Computed values

Formula & System & Theory & Remark & Change in transition-state energy from the clean surface, with both energies relative to the gas [eV] \\
\hline
the reaction Ir(CH2CHCHCH2)(Cp)* → Ir(CH2CHCHCH2)* + (Cp)* on Ir(111) precovered with 5.6 NH per nm² & 1.61 nm² cell & rev-vdW-DF2 & this method missed its lab check on clean surfaces' barriers; the layer has a lower arrangement that the search missed; counts from the reactant's rearranged layer; the top may be too high, as its layer is in a higher form than the reactant's; the search may have missed a lower arrangement of the layer; DFT didn't follow the whole path; it binds differently on the clean surface; the clean surface's value is doubtful & 1.77 \\
the reaction chd* → cyclo[CH2CHCHCHCHCH]* + H* on Ru(0001) precovered with 1.3 dmbd per nm² & 1.59 nm² cell, chd: 1,3-cyclohexadiene, dmbd: 2,3-dimethylbutadiene & RPBE//rev-vdW-DF2 & the clean surface's cell may differ in width & 0.42 \\
the reaction RhCl3* → RhCl2* + Cl* on Rh(111) precovered with 9.9 Si per nm² & 1.01 nm² cell & rev-vdW-DF2 & this method missed its lab check on clean surfaces' barriers; the clean surface's value is doubtful & -1.76 \\
decomposition of adsorbed Mo(CH2CHCHCH2)(CH2CHCCH2) to adsorbed Mo(CH2CHCHCH2) and adsorbed CH2CHCCH2 on Mo(110) with 8.0 preadsorbed O atoms per nm² & in-plane cell area 1.12 nm² & optB88-vdW//rev-vdW-DF2 & the same calculation in rev-vdW-DF2 missed its lab check on clean surfaces' barriers; the layer rearranges into a higher form than its reference, and a lower one may exist; the clean surface was searched harder than the layer; DFT didn't follow the whole path; it binds differently on the clean surface & 2.54 \\